Calculated properties

Cl substituted at Sc sites of the Al$_{3}$Sc(111)/3C-SiC(111) coincidence interface, Si-terminated on the 3C-SiC side, one solute atom per 1.16 nm², matched at 4:13 surface cells, rotated by 13.9°, SiC strained by 4.1% and 4.1%
functional: DFT (r2SCAN)
remark: not checked against measurements; an idealized interface, with no sites tried inside the SiC; the conductor would break within itself first; includes a transfer of charge that parted faces wouldn't have
solute energy on the SiC fracture surface minus that on a substitutional site in bulk Al$_{3}$Sc: -4.01 eV

substitutional S on the Sc sublattice at the Al$_{3}$Sc(111)/N-terminated wurtzite AlN(000$\bar{1}$) coincidence interface, one solute atom per 1.16 nm², matched at 4:13 surface cells, rotated by 13.9°, AlN strained by 3.2% and 3.2%
functional: DFT (r2SCAN)
remark: not checked against measurements; an idealized interface, with no sites tried inside the AlN; the conductor would break within itself first; the fracture surfaces are metastable; includes a transfer of charge that parted faces wouldn't have
solute energy on the AlN fracture surface minus that on a substitutional site in bulk Al$_{3}$Sc: -2.02 eV

ruthenium substituted for scandium at the coincidence-site-lattice (CSL) interface of Al$_{3}$Sc(111) and Ti(0001), one solute atom per 0.87 nm², matched at 1:4 surface cells, rotated by 0°, Ti strained by -1.6% and -1.6%
functional: DFT (r2SCAN)
remark: not checked against measurements; an idealized interface, with no sites tried inside the Ti; the conductor would break within itself first
E$_{FS}$^seg, bulk Al$_{3}$Sc substitutional site to Al$_{3}$Sc fracture surface (negative if bound): -1.22 eV